We ran transition-state theory on rev-vdW-DF2//r²SCAN+rVV10 on HfCl4 adsorbed on a full inhibitor layer of HCOOH (bound by HCOOH → CHO2* + ½ H2; 7.6 per nm²), less one molecule per cell, on clean Ru(0001) (slab cell with a surface area of 1.57 nm²) (remark: not checked against measurements; the inhibitors move aside, over an unknown barrier; with estimated vibrations) and found that its Arrhenius activation energy of molecular desorption (250 °C) is 1.51 eV, its log10 of the rate constant of molecular desorption in s⁻¹ (150 °C) is -1.0, its log10 of the rate constant of molecular desorption in s⁻¹ (250 °C) is 2.4 and its log10 of the rate constant of molecular desorption in s⁻¹ (350 °C) is 4.8.
When a Si dangling bond (backed by three Si, a model of the Pb1 centre) with added NH2 near the interface of Si4O5N2 on a Si(001) substrate (1.1 Å deep in Si, measured from interface 2) is calculated with HISS (remark: one site in one model; shallow levels aren't counted; a lower structure may be missing), the stable charge across the gap of Si is 0.00 e.
When the (212) twin boundary in C11b MoSi2 is calculated with DFT-PBEsol (remark: not checked against measurements), the work of separation is 3.44 J/m².
When Mo6SbS8 in R-3 (r2SCAN structure) is calculated with DFT (r2SCAN), the product ρλ of resistivity and mean free path (constant mean free path, along a) is 67.7 ×10⁻¹⁶ Ω m², the product ρλ of resistivity and mean free path (constant mean free path, along c) is 25.6 ×10⁻¹⁶ Ω m² and the product ρλ of resistivity and mean free path (constant mean free path, from the conductivity's mean over directions) is 43.7 ×10⁻¹⁶ Ω m².